Calculated properties

According to r2SCAN+rVV10, Sn(NMe2)4 adsorbed on Si0.5Ge0.5(100), with OH on each dimer's Si and H on its Ge, on alternate sides of the row (molecular adsorbate, areal density 0.82 nm⁻²) (remark: one random arrangement of the alloy; at best metastable, as a reacted form is lower in r2SCAN+rVV10) has a length of the shortest O-H···N H-bond, measured from the surface H atom to the acceptor of 1.72 Å, a largest Δr(Sn–N) upon adsorption of 0.043 Å, a largest Δr(C–N) upon adsorption of 0.019 Å and a largest Δr(C–H) upon adsorption of -0.013 Å.

According to r2SCAN+rVV10, CH3F on trimethylsilylated α-cristobalite SiO2(101) (2.4 OSiMe3 and 2.4 OH per nm²) (molecular adsorbate, areal density 0.61 nm⁻²) (remark: one of several forms of this termination) has a length of the shortest O-H···F H-bond, measured from the surface H atom to the acceptor of 1.83 Å, a largest Δr(C–F) upon adsorption of 0.020 Å and a largest Δr(C–H) upon adsorption of -0.002 Å.